We ran r2SCAN on LuO3 in Cmcm (+1% biaxial strain in the (001) plane) and found that its longest distance from Lu to its first shell of neighbours is 2.194 Å and its strain normal to the (001) plane is -0.736 %. When YLu3Zr2P6 in Amm2 (-0.75% equibiaxial strain in (010)) is calculated with r2SCAN, the longest distance from Lu to its first shell of neighbours is 2.749 Å and the strain normal to the (010) plane is 0.177 %.